At the RPBE//rev-vdW-DF2 level, the reaction CH3C(O)O* + O* → CH2C(O)O* + OH* on Mo(321) shows an activation barrier with respect to the separately adsorbed reactants of 1.78 eV.
At the rev-vdW-DF2 level, the reaction Ru(EtCp)(dmpd)* + H* → Ru(EtCp)* + Hdmpd* on Ru(0001) precovered with 5.0 H per nm² (1.59 nm² cell, Hdmpd: 2,4-dimethyl-1,3-pentadiene, dmpd: 2,4-dimethylpentadienyl) (remark: this method missed its lab check on clean surfaces' barriers; the barrier may be too high, as the path starts above the reactants' lowest state; the search may have missed a lower arrangement of the layer; the barrier may be too low, as DFT didn't follow the whole path; DFT didn't follow the whole path) shows an activation barrier with respect to the separately adsorbed reactants of 1.21 eV.
According to r2SCAN+rVV10//rev-vdW-DF2, the formation of PtCl(CO)2* and SiCl4* from PtCl2(CO)2* and SiCl3* on the Si-terminated (011) facet of PtSi (unit cell with b < a < c) (remark: the same calculation in rev-vdW-DF2 missed its lab check; a pose with a barely broken bond is lower; further bonds break past the saddle) has an activation barrier with respect to the separately adsorbed reactants of 0.46 eV.
At the optB88-vdW//rev-vdW-DF2 level, the reaction Ta(N(CH3)2)(NH2)* + H* → Ta(NH2)* + HN(CH3)2* on N-terminated ε-TaN(10-11) (remark: the same calculation in rev-vdW-DF2 missed its lab check) shows an activation barrier with respect to the separately adsorbed reactants of 2.31 eV.